DFT results

We ran r2SCAN on Sr₂Zn₄AlSn₃ in P-4m2, tetragonal and found that its Drude plasma frequency is 4.30 eV, its root mean square (RMS) electron velocity on the Fermi surface is 8.51 ×10⁵ m/s, its product of resistivity and mean free path is 25.0 ×10⁻¹⁶ Ω m², its lowest plasma frequency ω_p is 1.70 eV, its ω_p,max is 5.12 eV and its product of resistivity and electron mean free path along the most favourable axis is 18.1 ×10⁻¹⁶ Ω m².
When YbNb(BO3)2 in R-3 is calculated with r2SCAN, the Drude plasma frequency is 0.68 eV, the root mean square (RMS) electron velocity on the Fermi surface is 0.61 ×10⁵ m/s, the product of resistivity and mean free path is 73.4 ×10⁻¹⁶ Ω m², the lowest plasma frequency ω_p is 0.63 eV, the ω_p,max is 0.76 eV and the product of resistivity and electron mean free path along the most favourable axis is 58.0 ×10⁻¹⁶ Ω m².
We ran r2SCAN on Y₆Ru₅Ga in Immm, orthorhombic and found that its Drude plasma frequency is 3.82 eV, its root mean square (RMS) electron velocity on the Fermi surface is 5.74 ×10⁵ m/s, its product of resistivity and mean free path is 20.2 ×10⁻¹⁶ Ω m², its lowest plasma frequency ω_p is 3.47 eV, its ω_p,max is 4.21 eV and its product of resistivity and electron mean free path along the most favourable axis is 17.0 ×10⁻¹⁶ Ω m².
We ran r2SCAN on ZrPt in Cmcm, orthorhombic and found that its Drude plasma frequency is 3.93 eV, its root mean square (RMS) electron velocity on the Fermi surface is 5.43 ×10⁵ m/s, its product of resistivity and mean free path is 18.0 ×10⁻¹⁶ Ω m², its lowest plasma frequency ω_p is 3.38 eV, its ω_p,max is 4.70 eV and its product of resistivity and electron mean free path along the most favourable axis is 12.9 ×10⁻¹⁶ Ω m².
When Pd₄GeP in Pnma, orthorhombic is calculated with r2SCAN, the Drude plasma frequency is 3.49 eV, the root mean square (RMS) electron velocity on the Fermi surface is 4.96 ×10⁵ m/s, the product of resistivity and mean free path is 21.6 ×10⁻¹⁶ Ω m², the lowest plasma frequency ω_p is 3.15 eV, the ω_p,max is 3.84 eV and the product of resistivity and electron mean free path along the most favourable axis is 17.5 ×10⁻¹⁶ Ω m².
We ran r2SCAN on Ti₂PdZn₃ in Cmmm, orthorhombic and found that its Drude plasma frequency is 3.25 eV, its root mean square (RMS) electron velocity on the Fermi surface is 3.83 ×10⁵ m/s, its product of resistivity and mean free path is 18.7 ×10⁻¹⁶ Ω m², its lowest plasma frequency ω_p is 2.52 eV, its ω_p,max is 4.17 eV and its product of resistivity and electron mean free path along the most favourable axis is 11.7 ×10⁻¹⁶ Ω m².
We ran r2SCAN on LaSc2Pd4Zn in R-3m and found that its Drude plasma frequency is 3.49 eV, its root mean square (RMS) electron velocity on the Fermi surface is 3.79 ×10⁵ m/s, its product of resistivity and mean free path is 17.0 ×10⁻¹⁶ Ω m², its lowest plasma frequency ω_p is 2.76 eV, its ω_p,max is 3.80 eV and its product of resistivity and electron mean free path along the most favourable axis is 14.6 ×10⁻¹⁶ Ω m².
When Sr₂Pd₄ZnIn₃ in P-4m2, tetragonal is calculated with r2SCAN, the Drude plasma frequency is 4.66 eV, the root mean square (RMS) electron velocity on the Fermi surface is 6.37 ×10⁵ m/s, the product of resistivity and mean free path is 15.2 ×10⁻¹⁶ Ω m², the lowest plasma frequency ω_p is 3.27 eV, the ω_p,max is 5.21 eV and the product of resistivity and electron mean free path along the most favourable axis is 12.2 ×10⁻¹⁶ Ω m².
When La₄Ga₂O in I4/mmm, tetragonal is calculated with r2SCAN, the Drude plasma frequency is 2.30 eV, the root mean square (RMS) electron velocity on the Fermi surface is 3.09 ×10⁵ m/s, the product of resistivity and mean free path is 30.5 ×10⁻¹⁶ Ω m², the lowest plasma frequency ω_p is 2.12 eV, the ω_p,max is 2.62 eV and the product of resistivity and electron mean free path along the most favourable axis is 24.4 ×10⁻¹⁶ Ω m².
We ran r2SCAN on Pd₃Te₂ in Cmcm, orthorhombic and found that its Drude plasma frequency is 4.76 eV, its root mean square (RMS) electron velocity on the Fermi surface is 5.74 ×10⁵ m/s, its product of resistivity and mean free path is 13.3 ×10⁻¹⁶ Ω m², its lowest plasma frequency ω_p is 3.51 eV, its ω_p,max is 5.52 eV and its product of resistivity and electron mean free path along the most favourable axis is 10.4 ×10⁻¹⁶ Ω m².
When V4SbTe8 in F-43m is calculated with r2SCAN+rVV10, the Drude plasma frequency is 1.88 eV, the root mean square (RMS) electron velocity on the Fermi surface is 2.74 ×10⁵ m/s, the product of resistivity and mean free path is 62.0 ×10⁻¹⁶ Ω m² and the transport spin polarization is -38 %.
We ran r2SCAN on Mg4Pd5Au in P4/mmm and found that its Drude plasma frequency is 5.58 eV, its root mean square (RMS) electron velocity on the Fermi surface is 8.06 ×10⁵ m/s, its product of resistivity and mean free path is 13.5 ×10⁻¹⁶ Ω m², its lowest plasma frequency ω_p is 4.35 eV, its ω_p,max is 6.11 eV and its product of resistivity and electron mean free path along the most favourable axis is 11.0 ×10⁻¹⁶ Ω m².
We ran r2SCAN on Sc₄Ni₂PdCu in R-3m, rhombohedral and found that its Drude plasma frequency is 5.00 eV, its root mean square (RMS) electron velocity on the Fermi surface is 5.21 ×10⁵ m/s, its product of resistivity and mean free path is 10.6 ×10⁻¹⁶ Ω m², its lowest plasma frequency ω_p is 4.97 eV, its ω_p,max is 5.02 eV and its product of resistivity and electron mean free path along the most favourable axis is 10.5 ×10⁻¹⁶ Ω m².
We ran r2SCAN on HfIr7 in Fm-3m and found that its Drude plasma frequency is 7.36 eV, its root mean square (RMS) electron velocity on the Fermi surface is 6.61 ×10⁵ m/s and its product of resistivity and mean free path is 6.67 ×10⁻¹⁶ Ω m².
When Sc5Sn2 in C2/c is calculated with r2SCAN, the Drude plasma frequency is 1.66 eV, the root mean square (RMS) electron velocity on the Fermi surface is 1.72 ×10⁵ m/s, the product of resistivity and mean free path is 33.7 ×10⁻¹⁶ Ω m², the lowest plasma frequency ω_p is 1.51 eV, the ω_p,max is 1.83 eV and the product of resistivity and electron mean free path along the most favourable axis is 29.7 ×10⁻¹⁶ Ω m².
We ran r2SCAN on ScMgZn11 in C2/m and found that its Drude plasma frequency is 5.21 eV, its root mean square (RMS) electron velocity on the Fermi surface is 8.93 ×10⁵ m/s, its product of resistivity and mean free path is 17.1 ×10⁻¹⁶ Ω m², its lowest plasma frequency ω_p is 4.48 eV, its ω_p,max is 6.28 eV and its product of resistivity and electron mean free path along the most favourable axis is 12.1 ×10⁻¹⁶ Ω m².
When Zr4In in Imma is calculated with r2SCAN, the Drude plasma frequency is 2.29 eV, the root mean square (RMS) electron velocity on the Fermi surface is 1.96 ×10⁵ m/s, the product of resistivity and mean free path is 20.5 ×10⁻¹⁶ Ω m², the lowest plasma frequency ω_p is 1.81 eV, the ω_p,max is 2.51 eV and the product of resistivity and electron mean free path along the most favourable axis is 17.6 ×10⁻¹⁶ Ω m².
When ordered MgIn₀.₅Al₀.₅ in I4/mmm, tetragonal is calculated with r2SCAN, the Drude plasma frequency is 9.19 eV, the root mean square (RMS) electron velocity on the Fermi surface is 13.7 ×10⁵ m/s, the product of resistivity and mean free path is 8.20 ×10⁻¹⁶ Ω m², the lowest plasma frequency ω_p is 8.46 eV, the ω_p,max is 9.53 eV and the product of resistivity and electron mean free path along the most favourable axis is 7.67 ×10⁻¹⁶ Ω m².
We ran r2SCAN on Y₂Au₃Zn₉ in Cmcm, orthorhombic and found that its Drude plasma frequency is 3.44 eV, its root mean square (RMS) electron velocity on the Fermi surface is 4.22 ×10⁵ m/s, its product of resistivity and mean free path is 19.2 ×10⁻¹⁶ Ω m², its lowest plasma frequency ω_p is 3.33 eV, its ω_p,max is 3.53 eV and its product of resistivity and electron mean free path along the most favourable axis is 18.3 ×10⁻¹⁶ Ω m².
We ran r2SCAN on LaCu₅Zn₇ in Imm2, orthorhombic and found that its Drude plasma frequency is 4.55 eV, its root mean square (RMS) electron velocity on the Fermi surface is 5.04 ×10⁵ m/s, its product of resistivity and mean free path is 12.7 ×10⁻¹⁶ Ω m², its lowest plasma frequency ω_p is 4.19 eV, its ω_p,max is 4.75 eV and its product of resistivity and electron mean free path along the most favourable axis is 11.7 ×10⁻¹⁶ Ω m².
We ran r2SCAN on YScW₂C₃ in Cm, monoclinic and found that its Drude plasma frequency is 3.09 eV, its root mean square (RMS) electron velocity on the Fermi surface is 4.68 ×10⁵ m/s, its product of resistivity and mean free path is 25.5 ×10⁻¹⁶ Ω m², its lowest plasma frequency ω_p is 2.40 eV, its ω_p,max is 3.50 eV and its product of resistivity and electron mean free path along the most favourable axis is 20.3 ×10⁻¹⁶ Ω m².
We ran r2SCAN+rVV10 on Sr2In2Bi2P in C2/m and found that its Drude plasma frequency is 4.37 eV, its root mean square (RMS) electron velocity on the Fermi surface is 9.08 ×10⁵ m/s, its product of resistivity and mean free path is 24.6 ×10⁻¹⁶ Ω m², its lowest plasma frequency ω_p is 1.10 eV, its ω_p,max is 5.49 eV and its product of resistivity and electron mean free path along the most favourable axis is 16.0 ×10⁻¹⁶ Ω m².
When Ca₂Cu₄In₃ in Cmce, orthorhombic is calculated with r2SCAN, the Drude plasma frequency is 4.45 eV, the root mean square (RMS) electron velocity on the Fermi surface is 6.27 ×10⁵ m/s, the product of resistivity and mean free path is 16.5 ×10⁻¹⁶ Ω m², the lowest plasma frequency ω_p is 4.30 eV, the ω_p,max is 4.59 eV and the product of resistivity and electron mean free path along the most favourable axis is 16.1 ×10⁻¹⁶ Ω m².
We ran r2SCAN on tricobalt boride in Pnma, orthorhombic and found that its Drude plasma frequency is 3.03 eV, its root mean square (RMS) electron velocity on the Fermi surface is 2.07 ×10⁵ m/s, its product of resistivity and mean free path is 14.7 ×10⁻¹⁶ Ω m², its lowest plasma frequency ω_p is 2.89 eV, its ω_p,max is 3.12 eV and its product of resistivity and electron mean free path along the most favourable axis is 13.4 ×10⁻¹⁶ Ω m².